As2 Co2 Cs1 (No. 139) was studied in DFT-r2SCAN, where its plasma frequency equals 3.02 eV, its rms Fermi velocity equals 4.68 ×10⁵ m/s, its resistivity times mean free path equals 25.9 ×10⁻¹⁶ Ω m², its lowest plasma frequency equals 1.17 eV, its highest plasma frequency equals 3.61 eV and its resistivity times mean free path along best axis equals 18.2 ×10⁻¹⁶ Ω m². Within DFT-r2SCAN, Al2 Au4 Mg1 (No. 194) is found to have a reflectance (450 nm) of 77 %, a reflectance (550 nm) of 78 %, a reflectance (633 nm) of 76 % and a reflectance (650 nm) of 76 %.